Simulation summary

* Zn(NH3)I in C2/m: HSE06+D3 magnetic moment per atom 0.00 Bohr magnetons per atom
* MgZn(OH)4 in P2/m: r²SCAN+rVV10 magnetic moment per atom 0.00 Bohr magnetons per atom
* LaAgAl2 in R-3m: PBEsol magnetic moment per atom 0.00 Bohr magnetons per atom
* ScTiN2 in P4/mmm: r²SCAN magnetic moment per atom 0.00 Bohr magnetons per atom
* BaAg2CuTe3 in P21/m: r²SCAN magnetic moment per atom 0.00 Bohr magnetons per atom
* α-B2O3 in P3121: HSE06 magnetic moment per atom 0.00 Bohr magnetons per atom
* CaHSI in Ima2: r²SCAN+rVV10 magnetic moment per atom 0.00 Bohr magnetons per atom
* Na2SbAsSe4 in C2: r²SCAN+rVV10 magnetic moment per atom 0.00 Bohr magnetons per atom
* Ca3CuH8 in P4/mmm: r²SCAN magnetic moment per atom 0.00 Bohr magnetons per atom
* Ni3In2Ge in P-6m2: r²SCAN magnetic moment per atom 0.00 Bohr magnetons per atom
* Ac2MgSi3O10 in P-1: r²SCAN magnetic moment per atom 0.00 Bohr magnetons per atom
* La2YbNi2 in Cmmm: r²SCAN (remark: the magnetic order is undecided) magnetic moment per atom 0.00 Bohr magnetons per atom
* PoSe2 in Pnnm: r²SCAN+rVV10 magnetic moment per atom 0.00 Bohr magnetons per atom
* Ca(SCN)2 in P42/nmc: r²SCAN+rVV10 magnetic moment per atom 0.00 Bohr magnetons per atom
* Ti7InH2 in P-6m2: PBEsol magnetic moment per atom 0.00 Bohr magnetons per atom
* SrIn2 in P63/mmc: r²SCAN+rVV10 magnetic moment per atom 0.00 Bohr magnetons per atom
* CaPaPt2P2 in P-3m1: r²SCAN magnetic moment per atom 0.14 Bohr magnetons per atom
* LaAuSi in I41md: r²SCAN magnetic moment per atom 0.00 Bohr magnetons per atom
* Re2AlB in Cmcm: r²SCAN magnetic moment per atom 0.00 Bohr magnetons per atom
* GeAsSe in Pnna: r²SCAN+rVV10 magnetic moment per atom 0.00 Bohr magnetons per atom
* Na5BiMo4O16 in I41/a: r²SCAN magnetic moment per atom 0.00 Bohr magnetons per atom
* TaIr in I41/amd: r²SCAN magnetic moment per atom 0.00 Bohr magnetons per atom
* CuAuH2Se2 in P2/c: r²SCAN+D4 magnetic moment per atom 0.00 Bohr magnetons per atom
* BiCO2I3 in P4mm: r²SCAN+D4 magnetic moment per atom 0.00 Bohr magnetons per atom